Computed values

At the PBEsol+DMFT level, Ti4AuSnC2 (space group P-6m2, no. 187) shows a largest lasting moment of a d shell in the paramagnet of 0.115 μB, a largest instantaneous moment of a d shell of 1.579 μB and a mass enhancement of the quasiparticles of 1.108.
At the PBEsol+DMFT level, TiNiGe (space group P4/nmm) shows a largest lasting moment of a d shell in the paramagnet of 0.100 μB, a largest instantaneous moment of a d shell of 1.618 μB and a mass enhancement of the quasiparticles of 1.311.
According to PBEsol+DMFT, HfFeIrZn (space group F-43m, no. 216) has a largest lasting moment of a d shell in the paramagnet of 1.155 μB, a largest instantaneous moment of a d shell of 1.992 μB and a mass enhancement of the quasiparticles of 1.973.
According to PBEsol+DMFT, Pd2P (space group Fm-3m, no. 225) has a largest lasting moment of a d shell in the paramagnet of 0.007 μB, a largest instantaneous moment of a d shell of 0.801 μB and a mass enhancement of the quasiparticles of 1.045.